Computed values

FeCrB$_{2}$ (Amm2, No. 38) | r²SCAN | states at the Fermi level: 0.33 per eV per atom
Rh$_{3}$Zr$_{2}$Mg$_{2}$ (R-3m, No. 166) | r²SCAN | states at the Fermi level: 0.51 per eV per atom
Mn$_{6}$Mg$_{4}$KO$_{15}$ (Im-3m, No. 229) | r²SCAN+U | states at the Fermi level: 0.045 per eV per atom
VMoC (P3m1) | r²SCAN | states at the Fermi level: 0.47 per eV per atom
BaLaPt8B2 (P6/mmm) | r²SCAN | states at the Fermi level: 0.24 per eV per atom
Y2CuAu3Al4 (P-4m2) | r²SCAN | states at the Fermi level: 0.41 per eV per atom
La4Ag3Au (P4/mmm) | r²SCAN | states at the Fermi level: 0.77 per eV per atom
Ca2IrAl3 (P63/mmc) | r²SCAN | states at the Fermi level: 0.46 per eV per atom